Simulation summary

ScAu₂ (P6/mmm, #191), at 3 GPa | MACE-MPA-0 (machine-learned potential) | shear modulus (Hill average): 11.63 GPa | Young's modulus (Hill average): 33.64 GPa | elastic constant C11: 179.5 GPa | elastic constant C12: 172.4 GPa | elastic constant C13: 54.02 GPa | elastic constant C33: 113.6 GPa